Calculated properties

crystal & system & functional & remark & activation energy of the vacancy hop relative to Ti's own (barrier difference less binding) [eV] \\
\hline
Ag_Ti in a-Ti₄₇N₃₃O₂₀ & mean value over the sites sampled & PBEsol on r2SCAN geometries & not checked against measurements; a learned potential made the glass; some hops don't start from their lowest state; some hops differ from the host atom's; only 2 sites gave a value; sites were chosen for an easy hop of the host's atom & -0.52 \\
Cu on Ti's site in amorphous Ru50Ti50 & mean over sites & PBEsol on r2SCAN geometries & the same calculation in r2SCAN missed its lab check; a learned potential made the glass; only 1 site gave a value; sites were chosen for an easy hop of the host's atom & -0.01 \\
Si on Ti's site in amorphous Ti42Si8N50 & mean over sites & RPBE on r2SCAN geometries & not checked against measurements; a learned potential made the glass; some hops differ from the host atom's; other atoms move most in some hops; sites were chosen for an easy hop of the host's atom & -0.12 \\
Si on Ti's site in amorphous Ti42C17N41 & mean over sites & PBEsol on r2SCAN geometries & not checked against measurements; a learned potential made the glass; some hops end in hardly any well; some hops differ from the host atom's; sites were chosen for an easy hop of the host's atom & -0.42 \\
Sn_Ti in a-Ti₄₂Si₈N₅₀ & mean value over the sites sampled & PBEsol on r2SCAN geometries & not checked against measurements; a learned potential made the glass; some hops differ from the host atom's; other atoms move most in some hops; sites were chosen for an easy hop of the host's atom & -1.11 \\
Mg on Ti's site in amorphous Ti42Si8N50 & mean over sites & PBEsol on r2SCAN geometries & not checked against measurements; a learned potential made the glass; some hops don't start from their lowest state; other atoms move most in some hops; some hops differ from the host atom's; only 2 sites gave a value; sites were chosen for an easy hop of the host's atom & -0.63 \\
Ge_Ti in a-Ti₄₂C₁₇N₄₁ & mean value over the sites sampled & r²SCAN & not checked against measurements; a learned potential made the glass; some hops end in hardly any well; some hops differ from the host atom's; sites were chosen for an easy hop of the host's atom & -1.05 \\
K-for-Ti substitution in amorphous Ti42C17N41 & mean value over the sites sampled & r²SCAN & not checked against measurements; a learned potential made the glass; some hops differ from the host atom's; only 1 site gave a value; sites were chosen for an easy hop of the host's atom & -0.95 \\
Rh_Ti in a-Ti₄₂Si₈N₅₀ & mean value over the sites sampled & PBEsol on r2SCAN geometries & not checked against measurements; a learned potential made the glass; some hops don't start from their lowest state; some hops differ from the host atom's; other atoms move most in some hops; sites were chosen for an easy hop of the host's atom & 0.18 \\
Al_Ti in a-Ru₅₀Ti₅₀ & mean value over the sites sampled & PBEsol on r2SCAN geometries & the same calculation in r2SCAN missed its lab check; a learned potential made the glass; only 1 site gave a value; sites were chosen for an easy hop of the host's atom & 0.09 \\
Na on Ti's site in amorphous TiSi & mean over sites & PBEsol on r2SCAN geometries & not checked against measurements; a learned potential made the glass; only 1 site gave a value; sites were chosen for an easy hop of the host's atom & -0.91 \\
Au_Ti in a-Ti₄₂Si₈N₅₀ & mean value over the sites sampled & RPBE on r2SCAN geometries & not checked against measurements; a learned potential made the glass; some hops differ from the host atom's; some hops don't start from their lowest state; other atoms move most in some hops; sites were chosen for an easy hop of the host's atom & -0.72 \\
Rh on Ti's site in amorphous Ru50Ti50 & mean over sites & RPBE on r2SCAN geometries & the same calculation in r2SCAN missed its lab check; a learned potential made the glass; only 1 site gave a value; sites were chosen for an easy hop of the host's atom & 0.02 \\
Ta_Ti in a-Ti₄₂Si₈N₅₀ & mean value over the sites sampled & r²SCAN & not checked against measurements; a learned potential made the glass; other atoms move most in some hops; sites were chosen for an easy hop of the host's atom & 0.29 \\
Ag_Ti in a-TiSi & mean value over the sites sampled & r²SCAN & not checked against measurements; a learned potential made the glass; some hops differ from the host atom's; only 2 sites gave a value; sites were chosen for an easy hop of the host's atom & -0.81 \\
Ru on Ti's site in amorphous TiN & mean over sites & r²SCAN & not checked against measurements; a learned potential made the glass; the electronic state varies in some hops; only 2 sites gave a value; sites were chosen for an easy hop of the host's atom & 0.24 \\
Ga on Ti's site in amorphous Ti42C17N41 & mean over sites & r²SCAN & not checked against measurements; a learned potential made the glass; some hops end in hardly any well; some hops differ from the host atom's; sites were chosen for an easy hop of the host's atom & -1.21 \\
Al_Ti in a-TiSi & mean value over the sites sampled & RPBE on r2SCAN geometries & not checked against measurements; a learned potential made the glass; some hops end in hardly any well; some hops differ from the host atom's; sites were chosen for an easy hop of the host's atom & -0.55 \\